We ran r²SCAN+rVV10 on a tetragonal CuAlTe2(110)/cubic ZnTe(110) junction and found that its work of separation (WoS) is 0.93 J/m², its shortest interatomic distance across the interface is 2.55 Å and its interface dipole potential step is 0.15 eV.